According to r²SCAN, a V_O–NH complex near the a-SiO2/β-Ga2O3(-201) interface (1.0 Å into β-Ga2O3 from interface 1) (remark: one site in one model; this method missed its lab check) has a d(N-H), q = 0 of 1.022 Å, a harmonic-approximation N-H stretch wavenumber ν̃ at q = 0 of 3437 cm-1, an anharmonic nitrogen-hydrogen stretching wavenumber, charge 0 of 3294 cm-1, a harmonic N–²H stretching frequency, charge state 0 of 2511 cm-1 and an anharmonic N-D stretching frequency, charge state 0 of 2434 cm-1.